DFT results

formula & symmetry & theory & lowest optical-branch frequency at the BZ center (negative for an imaginary mode) [cm⁻¹] & ab-plane electron-phonon resistivity at room temperature [uOhm cm] & phonon-induced electrical resistivity in the c direction at room temperature [uOhm cm] & electron-phonon mass enhancement parameter λ & electron MFP at room temperature [nm] \\
\hline
tetragonal ZrSc2Zn & P4/mmm, #123 & DFT-PBEsol & 124.0 & 62.37 & 82.17 & 0.751 & 2.441 \\